Calculated properties

At the GGA-PBE level, cubic CoSi [Fm-3m, no. 225] (remark: doubtful: it includes the strain energy of another functional's geometry) shows an energy relative to the P213 phase of 703.6 meV atom⁻¹.

According to optB88-vdW, cubic MnSi [Pm-3m, no. 221] (remark: doubtful: it includes the strain energy of another functional's geometry) has an energy relative to the P213 phase of 143.5 meV atom⁻¹.

At the PET-OMAD-S (machine-learned potential) level, cubic RuSi [Fm-3m, no. 225] shows an energy relative to the P213 phase of 682.8 meV atom⁻¹.

According to GGA-PBE, cubic NiSi [Fm-3m, no. 225] (remark: doubtful: it includes the strain energy of another functional's geometry) has an energy relative to the P213 phase of 414.6 meV atom⁻¹.